DFT results

[SevenNet-0 (machine-learned potential)] orthorhombic TaNbAsP [Imm2], +1% biaxial strain parallel to (100), zero out-of-plane strain: ΔE vs. the undeformed cell = 4.396 meV per atom, direction-averaged in-plane stress σ_ip (positive for tension) = 3.981 GPa
[SevenNet-l3i5 (machine-learned potential)] tetragonal LaYAl2O6 [P4/mmm], ε = +1.6% along [001], all other strain components zero: ΔE vs. the undeformed cell = 2.635 meV per atom, uniaxial stress (+ tensile, − compressive) = 4.869 GPa
[PBEsol] orthorhombic AgAlSeS [I212121], biaxial ε_∥ = -2%, (001) plane: ΔE vs. the undeformed cell = 3.623 meV per atom, direction-averaged in-plane stress σ_ip (positive for tension) = -1.267 GPa
[PBE] hexagonal MgAu2Al [P63/mmc], uniaxial strain ε = -2% along [0001] (remark: doubtful): ΔE vs. the undeformed cell = 3.576 meV per atom
[PBE] monoclinic cadmium tetraphosphide [P21/c], uniaxial strain ε = +1.5% along [001] (remark: doubtful: it includes the strain energy of another functional's geometry): ΔE vs. the undeformed cell = -1.157 meV per atom
[MACE-MPA-0 (machine-learned potential)] IrMn [P4/mmm], +3% uniaxial strain along [110], other dimensions held: ΔE vs. the undeformed cell = 9.060 meV per atom, uniaxial stress (+ tensile, − compressive) = 6.879 GPa
[r²SCAN] chalcostibite-type copper antimony diselenide, +3% biaxial strain parallel to (001), zero out-of-plane strain: ΔE vs. the undeformed cell = 13.20 meV per atom, direction-averaged in-plane stress σ_ip (positive for tension) = 2.826 GPa
[PET-MAD-S 1.6+D3(BJ) (machine-learned potential)] monoclinic CdHg2S3 [Cm], biaxial ε_∥ = -1%, (100) plane: ΔE vs. the undeformed cell = 1.328 meV per atom, direction-averaged in-plane stress σ_ip (positive for tension) = -0.792 GPa
[PBEsol] 4H-ZnSe [P63mc], +3.6% biaxial strain in the (0001) plane: ΔE vs. the undeformed cell = 21.60 meV per atom, direction-averaged in-plane stress σ_ip (positive for tension) = 4.202 GPa
[PET-OMAD-S (machine-learned potential)] tetragonal TaNb2B2 [P4/mbm], biaxial ε_∥ = +3%, (001) plane: ΔE vs. the undeformed cell = 30.16 meV per atom, direction-averaged in-plane stress σ_ip (positive for tension) = 12.21 GPa
[GFN1-xTB (tight binding)] orthorhombic Si2CN4 [Aea2], biaxial ε_∥ = +2.4%, (001) plane: ΔE vs. the undeformed cell = 16.37 meV per atom, direction-averaged in-plane stress σ_ip (positive for tension) = 7.520 GPa
[PBEsol] Co6PdNi [Pm], -3% biaxial strain in the (001) plane (remark: doubtful): ΔE vs. the undeformed cell = 34.25 meV per atom
[rev-vdW-DF2] PbZnBiCl [P-6m2], -1% biaxial strain in the (0001) plane (remark: doubtful): ΔE vs. the undeformed cell = 2.321 meV per atom
[PBE] RhSi [P21/c], -0.5% biaxial strain in the (100) plane: ΔE vs. the undeformed cell = 0.819 meV per atom, direction-averaged in-plane stress σ_ip (positive for tension) = -1.844 GPa
[r²SCAN] monoclinic MgCdCu2O4 [Pm], applied [010]–[100] shear of +2.4% (remark: doubtful): ΔE vs. the undeformed cell = 0.682 meV per atom, τ = 0.710 GPa
[r²SCAN] orthorhombic Sr2ZnBi2 [Ibam], uniaxial strain ε = +1.2% along [001]: ΔE vs. the undeformed cell = 0.736 meV per atom, uniaxial stress (+ tensile, − compressive) = 0.634 GPa
[MACE-MPA-0 (machine-learned potential)] monoclinic Cd5Zn5S2Te8 [Cm], biaxial ε_∥ = +2%, (100) plane: ΔE vs. the undeformed cell = 5.922 meV per atom, direction-averaged in-plane stress σ_ip (positive for tension) = 1.485 GPa
[SevenNet-0 (machine-learned potential)] tetragonal LaAlSi [I41md], +2.4% biaxial strain parallel to (001), zero out-of-plane strain: ΔE vs. the undeformed cell = 12.20 meV per atom, direction-averaged in-plane stress σ_ip (positive for tension) = 3.300 GPa
[GFN1-xTB (tight binding)] Ga3AlAs4 [Cm], +4.5% uniaxial strain along [001]: ΔE vs. the undeformed cell = 9.435 meV per atom, uniaxial stress (+ tensile, − compressive) = 2.965 GPa
[PET-OMAD-S (machine-learned potential)] orthorhombic NbWO4 [Cmmm], ε = +1.5% along [100], all other strain components zero: ΔE vs. the undeformed cell = 5.350 meV per atom, uniaxial stress (+ tensile, − compressive) = 9.839 GPa
[MACE-MPA-0 (machine-learned potential)] trigonal CrMoN2 [P-3m1], biaxial ε_∥ = +1%, (0001) plane: ΔE vs. the undeformed cell = 3.742 meV per atom, direction-averaged in-plane stress σ_ip (positive for tension) = 6.275 GPa
[SevenNet-0 (machine-learned potential)] hexagonal titanium diboride, biaxial ε_∥ = -3%, (11-20) plane: ΔE vs. the undeformed cell = 22.66 meV per atom, direction-averaged in-plane stress σ_ip (positive for tension) = -14.80 GPa
[PET-OMat-S (machine-learned potential)] monoclinic GeSiN2O [P21], +2.4% biaxial strain parallel to (001), zero out-of-plane strain: ΔE vs. the undeformed cell = 13.34 meV per atom, direction-averaged in-plane stress σ_ip (positive for tension) = 6.602 GPa
[r²SCAN] SiGe2N4 [P21/m], +1.5% biaxial strain in the (001) plane: ΔE vs. the undeformed cell = 6.228 meV per atom, direction-averaged in-plane stress σ_ip (positive for tension) = 5.887 GPa
[EAM (force field)] triclinic AlCu [P-1], uniaxial strain ε = +1% along [001]: ΔE vs. the undeformed cell = 0.835 meV per atom, uniaxial stress (+ tensile, − compressive) = 1.949 GPa
[PBEsol] MgZn3O4 [Pmm2], +1.6% uniaxial strain along [100], other dimensions held: ΔE vs. the undeformed cell = 2.031 meV per atom, uniaxial stress (+ tensile, − compressive) = 3.266 GPa
[PET-OMAD-S (machine-learned potential)] In6P5As [C222], +3% biaxial strain in the (001) plane, other dimensions held: ΔE vs. the undeformed cell = 18.79 meV per atom, direction-averaged in-plane stress σ_ip (positive for tension) = 3.623 GPa
[Stillinger-Weber (force field)] trigonal Zn4S3Se [P3m1], uniaxial strain ε = -2% along [11-20]: ΔE vs. the undeformed cell = 2.028 meV per atom, uniaxial stress (+ tensile, − compressive) = -1.629 GPa
[PET-OMAD-S (machine-learned potential)] MoSSe, sheet, -2% biaxial strain in its plane: ΔE vs. the undeformed cell = 11.35 meV per atom, mean normal membrane stress (tension positive) = -3.242 N/m
[r²SCAN] tetragonal Hg2SSe [P-4m2], biaxial ε_∥ = -0.5%, (001) plane (remark: doubtful: it includes the strain energy of another functional's geometry): ΔE vs. the undeformed cell = -0.541 meV per atom
[PBE] monoclinic Y2TaNbO8 [C2], uniaxial strain ε = -1.5% along [010]: ΔE vs. the undeformed cell = 1.865 meV per atom, uniaxial stress (+ tensile, − compressive) = -2.953 GPa
[PET-OMat-S (machine-learned potential)] zinc blende aluminium phosphide [F-43m], biaxial ε_∥ = +1%, (001) plane: ΔE vs. the undeformed cell = 1.592 meV per atom, direction-averaged in-plane stress σ_ip (positive for tension) = 1.223 GPa